Calculated properties

ordered In0.8Al0.2P(100) slab (No. 82), t_film = 9.3 Å
functional: PBE
electron affinity (EA): 3.33 eV